Calculated properties

Task: estimate the r2SCAN+rVV10 result for FeRuS2 (P-4m2).
Answer: solar absorptance αs (opaque) 53 %, daylight transmission at 10 nm thickness 26 %, width of the hyperbolic frequency range 0.00 eV and ⟨ε2^inter⟩ (800–2500 nm) 25

Task: estimate the r²SCAN result for LaMgGeH (P4/nmm).
Answer: solar absorptance αs (opaque) 49 %, daylight transmission at 10 nm thickness 19 %, width of the hyperbolic frequency range 0.00 eV and ⟨ε2^inter⟩ (800–2500 nm) 14

Task: estimate the r²SCAN result for YPdAs (P6_3mc).
Answer: solar absorptance αs (opaque) 51 %, daylight transmission at 10 nm thickness 18 %, width of the hyperbolic frequency range 0.00 eV and ⟨ε2^inter⟩ (800–2500 nm) 4.4

Task: estimate the r2SCAN+rVV10 result for Ba3SnBr2 (Immm).
Answer: solar absorptance αs (opaque) 72 %, daylight transmission at 10 nm thickness 55 %, width of the hyperbolic frequency range 0.00 eV and ⟨ε2^inter⟩ (800–2500 nm) 6.9

Task: estimate the r²SCAN result for ScCo2Ga (P4/mmm).
Answer: solar absorptance αs (opaque) 45 %, daylight transmission at 10 nm thickness 17 %, width of the hyperbolic frequency range 0.00 eV and ⟨ε2^inter⟩ (800–2500 nm) 35

Q: What does r2SCAN+rVV10 give for KUS2 (R-3m)?
A: The solar absorptance αs (opaque) is 79 %, the daylight transmission at 10 nm thickness is 91 %, the width of the hyperbolic frequency range is 0.00 eV and the ⟨ε2^inter⟩ (800–2500 nm) is 5.9.

Task: estimate the r²SCAN result for ScNbAs2 (R3m).
Answer: solar absorptance αs (opaque) 50 %, daylight transmission at 10 nm thickness 25 %, width of the hyperbolic frequency range 0.00 eV and ⟨ε2^inter⟩ (800–2500 nm) 18

Task: estimate the r²SCAN result for Cu6ScO8 (Fm-3m).
Answer: solar absorptance αs (opaque) 74 %, daylight transmission at 10 nm thickness 67 % and ⟨ε2^inter⟩ (800–2500 nm) 8.1

Task: estimate the r2SCAN+rVV10 result for K2TlAs (Pbcm).
Answer: solar absorptance αs (opaque) 67 %, daylight transmission at 10 nm thickness 43 %, width of the hyperbolic frequency range 0.00 eV and ⟨ε2^inter⟩ (800–2500 nm) 5.6

Q: What does r²SCAN give for molybdenum tetraphosphide (MoP4) (C2/c)?
A: The solar absorptance αs (opaque) is 56 %, the daylight transmission at 10 nm thickness is 30 %, the width of the hyperbolic frequency range is 0.00 eV and the ⟨ε2^inter⟩ (800–2500 nm) is 5.2.

Q: What does r2SCAN+rVV10 give for In2Sn2S3 (C2/c)?
A: The solar absorptance αs (opaque) is 53 %, the daylight transmission at 10 nm thickness is 22 %, the width of the hyperbolic frequency range is 0.00 eV and the ⟨ε2^inter⟩ (800–2500 nm) is 9.2.

Q: What does r2SCAN+rVV10 give for MgSn3Se4 (R-3m)?
A: The solar absorptance αs (opaque) is 49 %, the daylight transmission at 10 nm thickness is 12 %, the width of the hyperbolic frequency range is 0.00 eV and the ⟨ε2^inter⟩ (800–2500 nm) is 3.9.